{"compound": "W₇TcSi₂", "space_group": "Pmma", "method": "r²SCAN", "remark": "with spin-orbit coupling", "ΔE vs. competing phases [meV per atom]": 44}
{"compound": "FeRhSn", "space_group": "F-43m", "method": "r²SCAN", "ρ [g/cm³]": 8.44, "ΔE vs. competing phases [meV per atom]": 178, "cohesion energy [eV atom⁻¹]": 4.60, "density of states at the Fermi level [per eV per atom]": 0.30}
{"compound": "Cs₂Ni₂C₆O₁₅", "space_group": "R-3c", "method": "r²SCAN+U", "ρ [g/cm³]": 3.21}
{"compound": "SrLaAlTiO6", "space_group": "Pmmm", "method": "r²SCAN", "mean atomic volume [A^3/atom]": 11}
{"compound": "K₂Os₂O₉", "space_group": "C2/c", "method": "r²SCAN", "mass loss as O₂ in the first decomposition step [%]": 2.7}
{"compound": "Ac₃BeN₃", "space_group": "P4/mmm", "method": "r²SCAN", "ΔHf [eV atom⁻¹]": -1.1}
{"compound": "Ti₂WRu₅B₂", "space_group": "P4/mbm", "system": "(310) face", "method": "r²SCAN", "surface formation energy [J/m²]": 3.0}
{"compound": "edgarbaileyite (Hg₆Si₂O₇)", "method": "HSE", "computed energy gap [eV]": 2.3}